La4Ni2Zn3 (space group P2/m); r2SCAN; bulk modulus K 51 GPa
CRuZr (space group P-62m); r2SCAN; bulk modulus K 260 GPa
SeTe2 (space group R3m); r²SCAN+rVV10; bulk modulus K 28 GPa
niobium trisulfide-HP (space group P2_1/m); r²SCAN+rVV10; bulk modulus K 47 GPa
MgPd2Sc (space group P4/mmm); r2SCAN; bulk modulus K 109 GPa
LaAg8Al4 (space group I4/mmm); r2SCAN; bulk modulus K 97 GPa
Ca2Cu4Ge4Y (space group Immm); r2SCAN; bulk modulus K 88 GPa
Ag3NiS8Sb3 (space group R-3m); r2SCAN; bulk modulus K 72 GPa
AgIn5O8 (space group F-43m); r2SCAN; bulk modulus K 142 GPa
FeMn4Zr5 (space group P4/mmm); r2SCAN; bulk modulus K 80 GPa
C14 Laves phase CaLi2 (space group P6_3/mmc); r2SCAN; bulk modulus K 16 GPa
Ba2NSbSr (space group P4/mmm); r²SCAN+rVV10; bulk modulus K 45 GPa